Computed values

Crystal, Symmetry, Case, Functional, Remark, Result
Pb3Sn2SSe4, "I4/mmm, No. 139", -, DFT-PBEsol, -, stiffness matrix element C44 14.91 GPa; Poisson's ratio (Hill) 0.284; longitudinal sound velocity v_l (polycrystalline) 3.540 km/s; v_t (polycrystal) 1.945 km/s; Debye temperature (elastic) 215.3 K
Ta3Ru4Cu, "Pmmm, No. 47", "neutral ruthenium vacancy (next to 2 Cu, 6 Ru and 6 Ta), 32-atom supercell, referenced to the pure elements", PET-OMAD-S (machine-learned potential), -, E_form 2.0 eV
Sr2CuO3, "Immm, No. 71", "substitutional silver on the strontium site, substituted fraction x = 1/10", DFT-PBEsol, -, substitution energy 5.7 eV
V2CoNiSi2, R-3m, "(11-20) surface, 3.8 Å film", DFT-PBEsol, -, work function φ 4.5 eV
TiIrSi, "P31m, No. 157", -, BEEF-vdW, "doubtful: the average over energy may be far from the value at the Fermi level itself, and can even change the other way", DOS within ~0.4 eV of E_F 0.668 states/eV per atom
CdHgTe2, P3m1, "(11-20) surface, 11.5 Å film", hybrid DFT (HSE06), -, ionization potential (IP) 5.6 eV
α-TiAu, -, "substitutional bismuth on the gold site, 12.5% Bi substitution", DFT (r2SCAN), -, DOS within ~0.4 eV of E_F 0.668 states/eV per atom
Pb5SSe4, I4/m, "Ge substituting for Pb (next to 2 S and 4 Se), 1 in 15", DFT-PBEsol, -, a 9.527 Å; lattice parameter c 6.078 Å; ⟨d⟩ from the doped site to its 6 NNs 2.909 Å; per-atom volume change ΔV/V_0 -0.994 %
Mg5Sn2, "C2/c, No. 15", "neutral tin vacancy, calculated in a cell of 28 atoms", DFT-PBEsol, -, DOS within ~0.4 eV of E_F 0.381 states/eV per atom
Ru4RhAl5, "P4/m, No. 83", -, SevenNet-l3i5 (machine-learned potential), -, frequency of the lowest Γ-point optical mode (negative values denote imaginary frequencies) 96.24 cm-1
SrZn2, "P63/mmc, No. 194", "(10-10)-oriented surface, film 5.0 angstroms in thickness", DFT (r2SCAN), doubtful, DOS within ~0.2 eV of E_F 0.460 states/eV per atom
ScCo4Sn2Ge4, "I-42m, No. 121", -, DFT (LDA), -, DOS within ~0.4 eV of E_F 0.538 states/eV per atom
Ir2PdNi, "R-3m, No. 166", "(11-20)-oriented surface, film 5.4 angstroms in thickness", DFT (r2SCAN), -, work function φ 5.1 eV
TaNb2VC2, "P3m1, No. 156", "(11-20)-oriented surface, film 9.2 angstroms in thickness", rev-vdW-DF2, -, work function φ 3.6 eV
PdSe, -, "(11-20) thin film, approximately 11 Å thick, with Te on the outermost Se sites", rev-vdW-DF2, -, work function φ 5.0 eV
A15 Nb3Al, Pm-3n, "Li substituting for Al, 25% Li", DFT (r2SCAN), -, a 5.183 Å; ⟨d⟩ from the doped site to its 12 NNs 2.929 Å; per-atom volume change ΔV/V_0 -0.093 %
Ga5AlP6, Pmm2, "neutral Al-on-P antisite (site 2 of 4), 24-atom cell", DFT (r2SCAN), -, average outward displacement of the defect's nearest neighbors 0.105 Å; largest displacement of a host atom 0.116 Å
Ba6PN2, C2/m, "(010) surface, 4.1 Å film", DFT-PBEsol, -, work function φ 1.9 eV
CoTeS, P3m1, "sheet, 1 layer", SevenNet-0 (machine-learned potential), doubtful: it includes the strain energy of another functional's geometry, formation energy from the elements -0.2 eV/atom
TiNbMoCo, Imm2, "(100) surface, 11.1 Å film", DFT (LDA), doubtful: it includes the strain energy of another functional's geometry, specific surface energy 2.8 J m⁻²
RuFeIr3, "C2/m, No. 12", "(100)-oriented surface, film 9.7 angstroms in thickness", DFT-PBEsol, -, magnetic moment 0.4 μB/atom
Hf3W3C4Si2, "P3m1, No. 156", "neutral tungsten-on-hafnium antisite defect (site 2 of 3), calculated in a cell of 48 atoms", DFT (r2SCAN), "doubtful: the cells may differ in a second way, such as a distortion that only some of them made, so their differences needn't come from the stated change", largest displacement of a host atom 0.288 Å
W3Mo2GeSi9, "Fmm2, No. 42", "neutral molybdenum vacancy, 45-atom supercell, referenced to the pure elements", DFT (r2SCAN), -, E_form 3.7 eV
CrSeBr, "Pmmn, No. 59", -, r²SCAN-L, doubtful, electron effective mass 0.67 mₑ